DFT results

DFT (PBE) run on BiInBr6, 2D form, in-plane ε_xx = ε_yy = +2.4% finished: electron affinity = 4.18 eV
DFT (r2SCAN) run on GeSe, sheet, +2% uniaxial strain in its plane, at right angles to a shortest lattice vector, other dimensions held finished: electron affinity = 3.28 eV
DFT (PBEsol) run on MoSeTe, 2D form (remark: doubtful) finished: electron affinity = 4.18 eV
DFT (PBEsol) run on Sb4Se3Te3, 2D form, in-plane ε_xx = ε_yy = -1.5% finished: electron affinity = 4.74 eV
DFT (PBEsol) run on Bi3SbTe6, sheet, +2.4% biaxial strain in its plane finished: electron affinity = 4.76 eV
DFT (r2SCAN) run on MoSe2, sheet finished: electron affinity = 4.06 eV
DFT (PBEsol) run on ZrSSe, sheet (remark: doubtful) finished: electron affinity = 5.25 eV
revPBE+D3(BJ) run on LiSbSeTe, 2D form finished: electron affinity = 3.79 eV
PBE0@PBE run on PbSeO3, sheet, +1.5% biaxial strain in its plane finished: electron affinity = 1.62 eV
HSE06@PBE run on GeSb2S4, sheet (remark: doubtful: differences from other cells or methods may come from unequal k-meshes, smearings or other settings) finished: electron affinity = 5.55 eV
hybrid DFT (HSE06) run on BiSbSe2Te, 2D form (remark: doubtful) finished: electron affinity = 4.62 eV
DFT (PBE) run on tin selenide, 2D form, in-plane ε_xx = ε_yy = -2% (remark: doubtful: the k-points may have missed a band edge, or a crossing of bands) finished: electron affinity = 3.20 eV
DFT (PBE) run on HfSe2, sheet finished: electron affinity = 4.94 eV
hybrid DFT (HSE06) run on molybdenum disulfide, 2D form finished: electron affinity = 4.06 eV
DFT (PBEsol) run on GeBiSbTe4, 2D form (remark: doubtful) finished: electron affinity = 4.76 eV
DFT (PBEsol) run on WTeO, sheet finished: electron affinity = 3.32 eV
HSE06@PBE run on Bi2Te2S, 2D form (remark: doubtful) finished: electron affinity = 4.02 eV
DFT (r2SCAN) run on HfSSe, sheet, +3.2% uniaxial strain along a shortest lattice vector (remark: doubtful) finished: electron affinity = 4.88 eV
HSE06@PBE run on WMoS2Se2, 2D form, in-plane ε_xx = ε_yy = +0.75% finished: electron affinity = 3.58 eV
hybrid DFT (HSE06) run on ZnWO4, sheet finished: electron affinity = 3.74 eV
DFT (PBE) run on tin disulfide, 2D form finished: electron affinity = 5.24 eV
revPBE+D3(BJ) run on AlBSb2, 2D form finished: electron affinity = 3.79 eV
HSEsol run on HfZrS2Se2, sheet finished: electron affinity = 5.15 eV
hybrid DFT (HSE06) run on WMoS4, 2D form, +1.5% uniaxial strain along the shortest lattice vector finished: electron affinity = 4.11 eV
DFT (PBE) run on GeCrTe3, 2D form, in-plane ε_xx = ε_yy = +3.2% finished: electron affinity = 4.64 eV
DFT (PBE) run on ScAsSe2Te, sheet, on the lattice of ScSbSe2Te (remark: doubtful) finished: electron affinity = 4.66 eV
DFT (PBEsol) run on aluminum chloride, 2D form, in-plane ε_xx = ε_yy = +2% finished: electron affinity = 2.50 eV
HSE06@PBE run on GeBi2Te4, 2D form (remark: doubtful) finished: electron affinity = 4.52 eV
hybrid DFT (HSE06) run on Bi4S3Te3, 2D form, in-plane ε_xx = ε_yy = +1.6% finished: electron affinity = 5.04 eV
PBEsol+U run on WMoO6, sheet, -1.5% biaxial strain in its plane (remark: doubtful) finished: electron affinity = 7.44 eV
DFT (LDA) run on potassium bromide, 2D form finished: electron affinity = 0.96 eV
DFT (PBEsol) run on SnPtS4, 2D form finished: electron affinity = 4.84 eV